Computed values

When hexagonal MnFeP (P-62m) is calculated with PET-OMat-S (machine-learned potential), the B0 is 181 GPa.

When Hf2PtCu (P4/mmm) is calculated with SevenNet-l3i5 (machine-learned potential), the B0 is 151 GPa.

We ran PET-OMat-S (machine-learned potential) on Mn2Ir3Ni3 (P4mm) and found that its B0 is 196 GPa.

When NiAg (P6_3/mmc) is calculated with EAM (force field), the B0 is 121 GPa.